rev-vdW-DF2 predicts that the band of the umbrella of CH3 bonded to N (6 modes per cell) at the reacting site after the step Zn-O-H* + Hf(NMe2)4 → Zn-O-Hf(NMe2)3* + HNMe2 (earlier: ZnMe2 binds at O-H and loses Me as CH4, then H2O replaces the grafted group's Me with OH, releasing CH4) on α-cristobalite SiO2(101) with 4.9 single silanols per nm² (1.6 nm² cell) (remark: not checked against measurements; the product may have lower forms) has an infrared intensity per cell for polarization perpendicular to the surface of 3.2 km/mol.

r2SCAN with half a core hole gives an O atom (neighbours Zn at 1.95 Å (which has 4 O), Zn at 1.96 Å (5 O), In at 2.21 Å (6 O), In at 2.28 Å (6 O)) in low-density amorphous InGaZnO4 (5.53 g/cm³) (defect-free quenched configuration #8, spectral broadening 1 eV, measured ZnO peak used as the energy calibration standard) (remark: such values missed their lab check; a learned potential made the glass) an onset energy of the oxygen K-edge NEXAFS spectrum at the 0.25 Mb level of 531.84 eV, a centre of gravity of the oxygen K-edge X-ray absorption spectrum over 528–548 eV of 538.76 eV, an O K-edge NEXAFS peak position (1st of 2) of 534.4 eV and an O K-edge NEXAFS peak energy (2nd peak out of 2) of 538.8 eV.

HSE06-D3(BJ)//r2SCAN+rVV10 predicts that the reaction Cl* + H* → HCl(g) (recombinative desorption) at neighbouring atoms of two dimers in one row (Ge-Cl and Ge-H) on otherwise clean Ge(001)-2×1, with one P atom as the first atom's partner in its dimer (2.56 nm² cell) (remark: not checked against measurements; its electronic state is in doubt) has a reaction energy to the separated products of 2.11 eV and an E_des of the gaseous product of 0.29 eV.

RPBE on r2SCAN geometries gives Na diffusion by exchange with a vacancy in Zr [P63/mmc, #194] (replacing zirconium, with a zirconium-site vacancy as its partner) (remark: not checked against measurements) a migration energy in the (001) plane of 0.73 eV, an upper limit on the migration energy for diffusion in all three dimensions of 0.79 eV, a highest saddle-point energy for solute jumps, relative to the most stable solute–vacancy pair of 0.33 eV and a binding energy of the solute–vacancy pair (positive values mean binding) of 0.20 eV.

DFT-HSE06 predicts that the Pt_Si-Se_Si associate in diamond cubic Si (charge 0, spin 1, about C3v symmetry, nucleus: Si with 4 Si at 2.35 to 2.36 Å, 6.0 Å from the atom with the most spin, mean of 3 alike) (remark: the ground state is unsure; sensitive to the k-mesh; the isotropic part lacks core polarization) has a ²⁹Si A-tensor principal component of least magnitude of -4.35 MHz, a middle principal silicon-29 HFC value by magnitude of -4.44 MHz and a largest-magnitude principal component of A(²⁹Si) of -7.05 MHz.

PBEsol on HSE06 geometries predicts that the B_Ga-Mn_Ga associate in wurtzite GaN (charge -1, spin 5/2, about C1 symmetry, nucleus: Mn with 4 N at 2.07 to 2.12 Å, part of the defect and with the most spin) (remark: transition-metal guests' couplings missed their lab check; the orbital term is left out, and may be large) has an A_iso(⁵⁵Mn) of -82.6 MHz and a uniaxial hyperfine parameter b of manganese-55 (defined by A∥ = a + 2b) of -1.13 MHz.

PW6B95-D3(BJ)//ωB97X-D3(BJ) gives the gas-phase addition of HBr to MoO2Cl2 to form MoO(OH)BrCl2 (remark: not checked against measurements) a molar reaction enthalpy Δ_rH at T = 298 K of -1.6 kJ mol⁻¹.

RPBE on r2SCAN geometries predicts that Sb diffusion by exchange with a vacancy in Si2Ti [Fddd, #70] (substitutional on the Si site, paired with V_Si, lattice parameters a < b < c) (remark: not checked against measurements; activation energies built on it missed their lab check) has a migration energy in the (001) plane of 0.94 eV, an upper limit on the migration energy for diffusion in all three dimensions of 1.02 eV and a highest saddle-point energy for solute jumps, relative to the most stable solute–vacancy pair of 0.77 eV.

r2SCAN molecular dynamics gives one impact of a neutral 15 eV Ar atom on freestanding monolayer h-BN (incident along the normal, aimed at a point 0.1 Å from the middle of the widest gap between the top atoms, on a line that passes 1.35 Å from N at the top and 1.38 Å from B at the top, slab at 0 K, depths below the host's highest atom, negative above it) (remark: one trajectory, not a mean) a kinetic energy of the substrate at t = 129.5 fs of 7.09 eV.

DFT-r2SCAN predicts that AlN (P63mc) with Se on 2.78% of the N sites (1.3×10²¹ cm⁻³) (periodic array of neutral dopants, at the undoped r2SCAN lattice, site symmetry m, no spin-orbit coupling) (remark: not checked against measurements; one dopant per cell can't show mixed charge states) has a number of itinerant carriers in the host bands per dopant of 0.00.

LAK on r2SCAN geometries predicts that an In atom (bonded to 5 O; to 6 O without the defect; 3.83 Å from the defect) at an O vacancy (charge 0; the missing O was bonded to 1 In and 2 Ga; nearest metals In at 1.7 Å, Ga at 1.8 Å, Ga at 2.6 Å, Ga at 3.1 Å and In at 3.8 Å) in In-Ga-Zn oxide (amorphous, 3:2:1 metal atomic ratio) (remark: such values missed their lab check, which had only other elements; a learned potential made the glass) has a quadrupole coupling constant C_Q of ¹¹⁵In of -139 MHz.

optB86b-vdW on r2SCAN geometries predicts that Pd migration by the vacancy mechanism in Nb4N3 [I4/mmm] (on Nb's site, paired with a vacancy of Nb) (remark: not checked against measurements) has a binding energy of the solute–vacancy pair (positive values mean binding) of 0.36 eV.

RPBE gives lateral C transport along the coincidence interface of the (111) face of Ir with the Si-terminated (111) face of 3C-SiC (4:3 coincidence cell, rotation angle 30°, SiC strained by 1.9% and 1.9%) (remark: the same calculation in r2SCAN missed its lab check; an idealized interface) a relative stability of substitutional C (energy above the lowest-energy C state there) of 0.97 eV and an interstitial carbon energy relative to the most stable carbon state there of 0.00 eV.

LAK ΔSCF on r2SCAN geometries predicts that an In atom (with a share of the trapped electrons; neighbours O at 2.14, 2.16, 2.27 and 2.35 Å; nearest metal Zn at 2.67 Å; 1.74 Å from the defect) at an O vacancy (charge 0; the missing O was bonded to 2 In and 1 Zn; nearest metals Zn at 1.6 Å, In at 1.7 Å, In at 1.8 Å, In at 3.3 Å and Zn at 3.6 Å) in amorphous In-Zn oxide (In:Zn = 1:2) (remark: not checked against measurements; a learned potential made the glass) has an In 3d binding energy relative to the average for indium in the defect-free film of 0.02 eV.

r2SCAN with HSE06 band edges gives Ni on Si's site in HfSiO4 [I41/amd] (remark: this method missed its lab check on levels) a zero-phonon line (ZPL) for hole capture at q = -2 of 3.84 eV, a relaxation energy for hole capture in charge state -2 of 0.92 eV, an avg. phonon energy (h⁺ capture at q = -2) of 80 meV, a Huang–Rhys factor S (lower bound, hole capture, q = -2) of 11.4, a classical NMP hole-capture barrier (initial charge state -2) of 2.34 eV and a photoluminescence linewidth at 300 K for recombination of a valence-band hole with the defect in charge state -2 of 0.67 eV.

r2SCAN+rVV10 gives an N atom (bonded to 2 C and Si) of intact adsorbed SiH2(NMe2)2 on clean Cu(111) (θ = 1.14 nm⁻²) a bond distance R(N–C) of 1.45 Å, a bond distance R(N–Si) of 1.71 Å and a vertical offset Δz from the highest non-H atom of the pre-adsorption surface of 3.1 Å.